A F–O defect pair (F(i)–O(i)) in zinc-blende Si0.5Ge0.5 (an ordered alloy, charge -1, Cs symmetry, atom: the defect's O, with 1 Si and 1 Ge as neighbours) was studied in r2SCAN (remark: the defect has a further local mode, which wasn't calculated), where its Si–O–Ge bond angle equals 127 degrees.